Simulation summary

With r²SCAN, we obtain for a free-standing (111) nanofilm (thickness 1.15 nm) of Al (Fm$\bar{3}$m, cubic) (slab of 5 atomic layers, ordered F adlayer (7.3 atoms/nm²) on the top surface) (remark: this method missed its lab check on elements' work functions) an average work function of the top and bottom surfaces of 4.29 eV.
With rev-vdW-DF2, we obtain for an adlayer of CH3CH(CH2)CH3 on Al-terminated θ-CuAl2(001) (1.46 nm² cell) (remark: the surface itself rearranges) a work function at a coverage of 3.4 per nm² of 4.15 eV, a Δq$_{Bader}$ per adsorbate (mean, negative for electron gain) at 3.4 nm⁻² of -0.71 e, a work function at a coverage of 4.1 per nm² of 4.08 eV, a Δq$_{Bader}$ per adsorbate (mean, negative for electron gain) at 4.1 nm⁻² of -0.71 e, a work function at a coverage of 4.8 per nm² of 3.95 eV and a work function at a coverage of 5.5 per nm² of 4.10 eV.
Calculations on an adsorbed CH$_3$O layer on the Si-terminated (021) surface of C49-phase TiSi$_2$ (lattice constants a < c < b) (cell cross-section 1.36 nm^2) with rev-vdW-DF2 (remark: the surface itself rearranges; at best metastable in rev-vdW-DF2; may be far too high, as forms that rebuild the surface were set aside) yield a work function at a coverage of 11.1 per nm² of 2.61 eV, a Δq$_{Bader}$ per adsorbate (mean, negative for electron gain) at 11.1 nm⁻² of -0.83 e, a work function at a coverage of 13.3 per nm² of 2.36 eV and a Δq$_{Bader}$ per adsorbate (mean, negative for electron gain) at 13.3 nm⁻² of -0.83 e.
With rev-vdW-DF2, we obtain for an adlayer of PF3 on Si-terminated hexagonal MoSi2(10-11) (1.07 nm² cell) a work function at a coverage of 0.9 per nm² of 5.24 eV, a Δq$_{Bader}$ per adsorbate (mean, negative for electron gain) at 0.9 nm⁻² of -0.31 e, a work function at a coverage of 1.9 per nm² of 5.33 eV, a Δq$_{Bader}$ per adsorbate (mean, negative for electron gain) at 1.9 nm⁻² of -0.28 e, a work function at a coverage of 2.8 per nm² of 5.36 eV and a Δq$_{Bader}$ per adsorbate (mean, negative for electron gain) at 2.8 nm⁻² of -0.25 e.
With r2SCAN+rVV10, we obtain for pseudomorphic Ti/Ag(110) (1 atomic layer) a work function of 3.81 eV, a shortest distance between the first layer and substrate Ag atoms of 2.81 Å, a mean Bader charge per first-layer atom of 0.87 e, an absolute value of the Hirshfeld-projected spin moment per atom, top layer of 1.82 μ_B and a top-layer d-band center, ε$_d$ − E$_F$ of 0.84 eV.
Calculations on pseudomorphic Rh/Nb(110) (2 ML thick) with r2SCAN+rVV10 yield a work function of 4.97 eV, a shortest distance between the first layer and substrate Nb atoms of 2.63 Å, a mean Bader charge per first-layer atom of -0.42 e, an absolute value of the Hirshfeld-projected spin moment per atom, top layer of 1.29 μ_B and a top-layer d-band center, ε$_d$ − E$_F$ of -1.61 eV.
Calculations on a free-standing (110) nanofilm (thickness 0.21 nm) of RhAl (Pm$\bar{3}$m, cubic) (number of atomic layers N = 1) with RPBE on rescaled r2SCAN geometries (remark: this method missed its lab check on elements' work functions) yield a work function of 4.88 eV.
With r2SCAN+rVV10, we obtain for pseudomorphic Co/Fe(110) (1 atomic layer) a work function of 4.72 eV, a shortest distance between the first layer and substrate Fe atoms of 2.38 Å, a mean Bader charge per first-layer atom of -0.10 e, an absolute value of the Hirshfeld-projected spin moment per atom, top layer of 1.95 μ_B and a top-layer d-band center, ε$_d$ − E$_F$ of -1.81 eV.
With rev-vdW-DF2, we obtain for Cp-covered Ru(10$\bar{1}$5) (cell cross-section 1.35 nm^2) a work function at a coverage of 3.0 per nm² of 3.73 eV, a Δq$_{Bader}$ per adsorbate (mean, negative for electron gain) at 3.0 nm⁻² of -0.43 e, a work function at a coverage of 4.4 per nm² of 3.82 eV and a Δq$_{Bader}$ per adsorbate (mean, negative for electron gain) at 4.4 nm⁻² of -0.52 e.
With r2SCAN+rVV10, we obtain for pseudomorphic Co/Cu(110) (3 ML thick) a work function of 4.52 eV, a shortest distance between the first layer and substrate Cu atoms of 2.51 Å, a mean Bader charge per first-layer atom of 0.10 e, an absolute value of the Hirshfeld-projected spin moment per atom, top layer of 1.99 μ_B and a top-layer d-band center, ε$_d$ − E$_F$ of -1.88 eV.
With r2SCAN+rVV10, we obtain for pseudomorphic Co/Nb(110) (2 ML thick) a work function of 4.18 eV, a shortest distance between the first layer and substrate Nb atoms of 2.58 Å, a mean Bader charge per first-layer atom of -0.34 e, an absolute value of the Hirshfeld-projected spin moment per atom, top layer of 2.10 μ_B and a top-layer d-band center, ε$_d$ − E$_F$ of -1.82 eV.
With r2SCAN+rVV10, we obtain for one Pt atom adsorbed on 4% biaxially tensile-strained free-standing pristine graphene (initial adsorption site, periodic layer of 72 atoms per supercell) an E$_{vac}$ − E$_F$ on the atom's side of 4.40 eV.
With r2SCAN+rVV10, we obtain for pseudomorphic Nb on W(110) (3 monolayers) a work function of 4.83 eV, a shortest distance between the first layer and substrate W atoms of 2.81 Å, a mean Bader charge per first-layer atom of 0.25 e, an absolute value of the Hirshfeld-projected spin moment per atom, top layer of 0.00 μ_B and a top-layer d-band center, ε$_d$ − E$_F$ of 1.02 eV.
Calculations on an isolated [100] wire in vacuum, 1.32 nm in diameter, of Au (Fm$\bar{3}$m, cubic) (32-atom repeat unit) with PBEsol on rescaled r2SCAN geometries (remark: this method missed its lab check on elements' work functions) yield a work function of 5.10 eV.
With RPBE//r2SCAN+rVV10, we obtain for H-adsorbed Mo(110) (θ = 28.6 H/nm², initially adsorbate-free surface) (0.84 nm^2 surface supercell) (remark: a rebuilt layer, which a real surface needn't reach; r2SCAN+rVV10 missed its lab check on level shifts) a work function of 4.93 eV and a work function change relative to the unmodified surface of 0.55 eV.
With rev-vdW-DF2, we obtain for an adlayer of CHC on Si-terminated TaSi2(10-12) (1.53 nm² cell) a work function at a coverage of 0.7 per nm² of 4.86 eV, a Δq$_{Bader}$ per adsorbate (mean, negative for electron gain) at 0.7 nm⁻² of -2.35 e, a work function at a coverage of 2.6 per nm² of 4.54 eV, a Δq$_{Bader}$ per adsorbate (mean, negative for electron gain) at 2.6 nm⁻² of -2.22 e, a work function at a coverage of 3.9 per nm² of 4.28 eV and a Δq$_{Bader}$ per adsorbate (mean, negative for electron gain) at 3.9 nm⁻² of -2.05 e.
Calculations on one Ca atom on free-standing pristine monolayer 1T-TiS2 (where it lands, in a periodic sheet of 48 atoms) with r2SCAN+rVV10 yield an E$_{vac}$ − E$_F$ on the atom's side of 4.24 eV.
Calculations on surface-bound NH$_2$ on the (111) facet of copper (cell cross-section 0.9 nm^2) with rev-vdW-DF2 (remark: lies above a mixture of thinner and denser layers in rev-vdW-DF2) yield a work function at a coverage of 10.0 per nm² of 3.55 eV and a Δq$_{Bader}$ per adsorbate (mean, negative for electron gain) at 10.0 nm⁻² of -0.45 e.
With rev-vdW-DF2, we obtain for an adlayer of SiCl on Si-terminated NbSi2(10-12) (1.53 nm² cell) a work function at a coverage of 0.7 per nm² of 5.07 eV, a Δq$_{Bader}$ per adsorbate (mean, negative for electron gain) at 0.7 nm⁻² of -0.30 e, a work function at a coverage of 2.6 per nm² of 5.20 eV, a Δq$_{Bader}$ per adsorbate (mean, negative for electron gain) at 2.6 nm⁻² of -0.25 e, a work function at a coverage of 3.9 per nm² of 5.31 eV and a Δq$_{Bader}$ per adsorbate (mean, negative for electron gain) at 3.9 nm⁻² of -0.25 e.
With rev-vdW-DF2, we obtain for adsorbed NO on the Al/Ni-terminated (110) surface of NiAl (cell cross-section 0.94 nm^2) a work function at a coverage of 1.1 per nm² of 5.00 eV, a Δq$_{Bader}$ per adsorbate (mean, negative for electron gain) at 1.1 nm⁻² of -1.86 e, a work function at a coverage of 2.1 per nm² of 5.22 eV, a Δq$_{Bader}$ per adsorbate (mean, negative for electron gain) at 2.1 nm⁻² of -1.84 e, a work function at a coverage of 4.3 per nm² of 5.82 eV and a Δq$_{Bader}$ per adsorbate (mean, negative for electron gain) at 4.3 nm⁻² of -1.77 e.
Calculations on an adlayer of Cp on Si-terminated HfSi(210) (axes b < c < a) (cell cross-section 1.07 nm^2) with rev-vdW-DF2 yield a work function at a coverage of 0.9 per nm² of 4.15 eV, a Δq$_{Bader}$ per adsorbate (mean, negative for electron gain) at 0.9 nm⁻² of -0.52 e, a work function at a coverage of 1.9 per nm² of 4.03 eV, a Δq$_{Bader}$ per adsorbate (mean, negative for electron gain) at 1.9 nm⁻² of -0.54 e, a work function at a coverage of 2.8 per nm² of 3.95 eV and a Δq$_{Bader}$ per adsorbate (mean, negative for electron gain) at 2.8 nm⁻² of -0.56 e.
With rev-vdW-DF2, we obtain for adsorbed AlF on the Al/Ir-terminated (110) surface of IrAl (cell cross-section 1.02 nm^2) a work function at a coverage of 1.0 per nm² of 5.59 eV, a Δq$_{Bader}$ per adsorbate (mean, negative for electron gain) at 1.0 nm⁻² of 1.13 e, a work function at a coverage of 3.9 per nm² of 6.48 eV, a Δq$_{Bader}$ per adsorbate (mean, negative for electron gain) at 3.9 nm⁻² of 1.14 e, a work function at a coverage of 5.9 per nm² of 4.79 eV and a Δq$_{Bader}$ per adsorbate (mean, negative for electron gain) at 5.9 nm⁻² of 1.12 e.
Calculations on surface-bound AlF on the (111) facet of iridium (cell cross-section 1.03 nm^2) with rev-vdW-DF2 yield a work function at a coverage of 1.0 per nm² of 6.08 eV, a Δq$_{Bader}$ per adsorbate (mean, negative for electron gain) at 1.0 nm⁻² of 1.28 e, a work function at a coverage of 3.9 per nm² of 4.85 eV, a Δq$_{Bader}$ per adsorbate (mean, negative for electron gain) at 3.9 nm⁻² of 1.30 e, a work function at a coverage of 7.8 per nm² of 4.47 eV and a Δq$_{Bader}$ per adsorbate (mean, negative for electron gain) at 7.8 nm⁻² of 1.29 e.
Calculations on Os grown pseudomorphically on clean WC(0001) with W termination (3 ML thick) with r2SCAN+rVV10 yield a work function of 5.18 eV, a shortest distance between the first layer and substrate W atoms of 2.76 Å, a mean Bader charge per first-layer atom of -0.37 e, an absolute value of the Hirshfeld-projected spin moment per atom, top layer of 0.00 μ_B and a top-layer d-band center, ε$_d$ − E$_F$ of -1.61 eV.